[DFT-r2SCAN] H interstitial in 1:1:2 (In:Ga:Zn) amorphous In-Ga-Zn oxide, q = 0, d(H–Zn) = 1.75 Å, d_min(H···O) = 2.28 Å (remark: a learned potential made the glass): Bader charge of H = -0.13 e
[DFT-r2SCAN] O vacancy capturing one H in amorphous In-Ga-O (In:Ga = 1:2), q = 0, d(H–Ga) = 1.54 Å, 2.08 Å, d_min(H···O) = 2.28 Å (remark: a learned potential made the glass): Bader charge of H = -0.43 e
[DFT-r2SCAN] Ti2CN (I41/amd), H trapped at a vacancy of N, H next to 6 Ti: Bader charge on H = -0.74 e, H Bader volume = 7.5 Å^3
[DFT-r2SCAN] interstitial H in amorphous In-Zn oxide (In:Zn = 2:1), charge 0, with H bonded to Zn at 1.85 Å, Zn at 1.89 Å, and 2.27 Å from the nearest O (remark: a learned potential made the glass): Bader charge of H = -0.19 e
[DFT-r2SCAN] an extra H atom in amorphous WSi2, in one cell, at the most stable site, with nearby atoms W 1.74, Si 2.11, Si 2.39 Å away (remark: a learned potential made the glass): Bader charge on H = -0.33 e, approximate partial volume of H = 2.7 Å^3, largest shift in a host atom's position (one silicon atom) = 0.14 Å
[DFT-r2SCAN] H interstitial in 1:4:1 (In:Ga:Zn) amorphous In-Ga-Zn oxide, charge state 0, H bonded to Zn (1.75 Å) and Ga (2.13 Å), closest O 2.22 Å away from H (remark: a learned potential made the glass): Bader charge of H = -0.12 e
[DFT-r2SCAN] gold (Fm-3m), H at a vacancy trap site, H at a site neighboring 3 Au: Bader charge on H = -0.01 e, H Bader volume = 4.0 Å^3
[DFT-r2SCAN] an extra H atom in amorphous Ti60Ni40, in one cell, at the highest saddle of the easiest endless path, with nearby atoms Ni 1.62, Ti 1.91, Ti 1.95, Ti 2.05 Å away (remark: a learned potential made the glass): Bader charge on H = -0.61 e, approximate partial volume of H = 2.2 Å^3, change in the cell's magnetic moment on adding H = 0.65 μB, largest shift in a host atom's position (one nickel atom) = 0.11 Å
[DFT-r2SCAN] titanium disilicide (Fddd), H interstitial, additional low-energy H_i geometry, neighbours Si ×2 and Ti ×2, nearest pristine-lattice Si site at 1.50 Å: Bader charge on H = -0.73 e, H Bader volume = 4.7 Å^3
[DFT-r2SCAN] H_O (one H on an O site) in amorphous In-Ga-Zn oxide with In:Ga:Zn = 1:3:6, q = 0, d(H–Zn) = 1.70 Å, 1.71 Å, d_min(H···O) = 2.73 Å (remark: a learned potential made the glass): Bader charge of H = -0.45 e
[DFT-r2SCAN] molybdenum (Im-3m), cleavage fracture along a (110) sheet of H_i defects, 3.56 H atoms/nm² (1 per 4 primitive in-plane cells), charge-neutral supercell, cleavage plane between atomic layers 2.23 Å apart, H in the crystal prior to cleavage: Bader charge on H = -0.55 e, nearest H–Mo separation = 1.828 Å, expansion perpendicular to the sheet = 0.07 Å
[DFT-r2SCAN] interstitial H in amorphous InGaZnO4, charge 0, with H bonded to Zn at 1.76 Å, and 2.40 Å from the nearest O (remark: a learned potential made the glass): Bader charge of H = -0.17 e
[DFT-r2SCAN] RuSi (Pm-3m), interstitial H, most stable site, H next to 2 Ru and 2 Si: Bader charge on H = -0.43 e, H Bader volume = 3.1 Å^3
[DFT-r2SCAN] titanium trialuminide (I4/mmm), H interstitial, lowest-energy site, H coordinated by 1 Ti and 4 Al: Bader charge on H = -1.26 e, H Bader volume = 7.8 Å^3
[DFT-r2SCAN] O vacancy capturing one H in amorphous Ga-Zn-O (Ga:Zn = 2:1), q = 0, d(H–Ga) = 1.65 Å, 1.79 Å, d_min(H···O) = 2.47 Å (remark: a learned potential made the glass): Bader charge of H = -0.47 e
[DFT-r2SCAN] an O vacancy holding one H in amorphous Ga-Zn oxide (Ga:Zn = 1:1), charge 0, with H bonded to Ga at 1.73 Å, Zn at 1.84 Å, and 2.63 Å from the nearest O (remark: a learned potential made the glass): Bader charge of H = -0.44 e
[DFT-r2SCAN] nickel monosilicide (Pnma), interstitial H diffusion, highest saddle point along the three-dimensional migration path, H adjacent to 1 Ni and 3 Si: Bader charge on H = -0.45 e, H Bader volume = 3.7 Å^3
[DFT-r2SCAN] tungsten (Pm-3n), H interstitial, other low-energy H position, CN = 4 (W), 1.79 Å to the nearest regular W lattice site: Bader charge on H = -0.50 e, H Bader volume = 3.3 Å^3
[DFT-r2SCAN] H interstitial in 3:2:1 (In:Ga:Zn) amorphous In-Ga-Zn oxide, q = 0, d(H–Zn) = 1.67 Å, d_min(H···O) = 2.22 Å (remark: a learned potential made the glass): Bader charge of H = -0.15 e
[DFT-r2SCAN] additional H atom in a-TaN, in one simulation cell, at the energetically most favorable site, 1.88, 2.06 and 2.22 Å from neighboring Ta atoms (remark: a learned potential made the glass): Bader charge on H = -0.56 e, approximate partial volume of H = 0.8 Å^3, largest shift in a host atom's position (one tantalum atom) = 0.04 Å
[DFT-r2SCAN] H interstitial in 2:2:1 (In:Ga:Zn) amorphous In-Ga-Zn oxide, q = 0, d(H–In) = 2.27 Å, 2.35 Å, d_min(H···O) = 2.10 Å (remark: a learned potential made the glass): Bader charge of H = -0.09 e
[DFT-r2SCAN] additional H atom in a-Pd₈₀Si₂₀, in one cell, at the most stable site, with nearby atoms Pd 1.76, Pd 1.94, Pd 1.96, Pd 2.05, Pd 2.15 Å away (remark: a learned potential made the glass): Bader charge on H = -0.07 e, approximate partial volume of H = 2.5 Å^3, largest shift in a host atom's position (one palladium atom) = 0.05 Å
[DFT-r2SCAN] ruthenium oxide (P4₂/mnm), H bound to the O vacancy, hydrogen with 3 Ru and 1 O in its coordination shell (remark: run without spin, though r2SCAN would give the crystal moments): Bader charge on H = -0.37 e, H Bader volume = 5.7 Å^3
[DFT-r2SCAN] H interstitial in 1:3:2 (In:Ga:Zn) amorphous In-Ga-Zn oxide, charge state 0, H bonded to Zn (1.94 Å) and In (2.17 Å), closest O 2.21 Å away from H (remark: a learned potential made the glass): Bader charge of H = -0.13 e